We ran r²SCAN on PdNiNb (I4mm) (remark: doubtful: differences from other cells or methods may come from unequal k-meshes, smearings or other settings) and found that its minimum optical phonon frequency ω_min at the Γ point (imaginary modes negative) is 157.1 cm⁻¹.